DFT results

Task: estimate the DFT-PBEsol result for CaMnSn (space group P4/nmm) (remark: not the ground state).
Answer: density of states within about 0.2 eV of the Fermi level 0.789 states/eV per atom, spin polarisation near the Fermi level -19.16 % and largest spin moment on one atom 3.515 μB